PBE0-D3(BJ) run on gas-phase reaction Ti(NMe2)(OiPr)3 → Ti(OiPr)3 + NMe2 (remark: not checked against measurements) finished: BDE at 298 K = 289.7 kJ/mol, ΔS(298 K, 1 bar) for the reaction = 223 J/(mol K)
CCSD(T)//PBE0-D3(BJ) run on gas-phase reaction SiBr → Si + Br finished: BDE at 298 K = 353.5 kJ/mol
CCSD(T)//PBE0-D3(BJ) run on gas-phase reaction CuCl2 → CuCl + Cl (remark: a large T1 diagnostic; the program warned about an electronic state) finished: BDE at 298 K = 234.7 kJ/mol
ωB97M-V//PBE0-D3(BJ) run on gas-phase reaction SiCl4(C2H4) → SiCl4 + C2H4 (remark: not checked against measurements; a ligand is only loosely held) finished: BDE at 298 K = 4.3 kJ/mol, reaction Gibbs free energy at 298 K and 1 bar = -24 kJ/mol, reaction Gibbs free energy at 500 K and 1 bar = -49 kJ/mol, reaction Gibbs free energy at 700 K and 1 bar = -73 kJ/mol
ωB97M(2)//PBE0-D3(BJ) run on the gas-phase reaction BH2(NEtMe) → BH(NEtMe) + H (remark: not checked against measurements) finished: BDE at 298 K = 445.8 kJ/mol
PBE0-D3(BJ) run on gas-phase reaction TiF → Ti + F (remark: a ground state's spin is unsure) finished: BDE at 298 K = 589.2 kJ/mol, ΔS(298 K, 1 bar) for the reaction = 100 J/(mol K)
r2SCAN-D4//PBE0-D3(BJ) run on gas-phase reaction ZrF2(OH)2 → ZrF2(OH) + OH (remark: not checked against measurements) finished: BDE at 298 K = 520.6 kJ/mol
CCSD(T)//PBE0-D3(BJ) run on gas-phase reaction MoO(NH2)4 → MoO(NH2)3 + NH2 (remark: not checked against measurements) finished: BDE at 298 K = 219.2 kJ/mol